α-alumina, As-on-Al substitution (As$_{\mathrm{Al}}$), in the q = +2 charge state | r²SCAN | separation between the arsenic atom and each of its 3 nearest oxygen atoms: 1.80 Å | As–O stretching force constant for the 3 nearest O neighbors: 11.8 eV/Å² | interatomic distance r between As and its 4th–6th closest O atoms: 1.89 Å | bond-stretching force constant k between As and its 4th through 6th closest O atoms: 5.3 eV/Å²
indium gallium zinc oxide [R3m, rhombohedral], As-on-In substitution (As$_{\mathrm{In}}$), ordered cell, neutral defect | HSE | d$_{NN}$(As–O): 1.90 Å | radial force constant of the shortest As–O pair: 6.8 eV/Å² | 2nd to 3rd shortest As–O interatomic distance: 1.92 Å | k$_{stretch}$(As–O) for the 2nd–3rd closest O atoms to As: 5.4 eV/Å² | interatomic distance r between As and its 4th–5th closest O atoms: 2.49 Å | bond-stretching force constant k between As and its 4th through 5th closest O atoms: -1.2 eV/Å²